Calculated properties

r²SCAN predicts that hexagonal AuNbS2 (P-6m2, no. 187) has a states at the Fermi level of 0.052 per eV per atom. r²SCAN gives LaPtCu2 (R3m) a states at the Fermi level of 0.39 per eV per atom. r²SCAN predicts that Ba13Ca3 (Amm2) has a states at the Fermi level of 0.50 per eV per atom. r2SCAN+rVV10 gives rhombohedral Ba2Ni2Si (R-3m, no. 166) a states at the Fermi level of 0.57 per eV per atom.